an O vacancy with added Cl near the interface of amorphous SiO2 on amorphous InGaZnO4 (model 2), 0.5 Å into the amorphous InGaZnO4 from interface 2 by DFT-r2SCAN (remark: one site in one model; the defect moves or rebonds away from this site; a lower structure may be missing; includes a wider rearrangement of the stack; not checked against measurements) → reaction energy of passivation with Cl2 as the atomic reservoir, EF at midgap of amorphous InGaZnO4 (negative if exothermic) -1.17 eV, ΔE_pass for HCl → passivated defect + 1/2 H2, EF at midgap of a-InGaZnO4 (negative = exothermic) -0.21 eV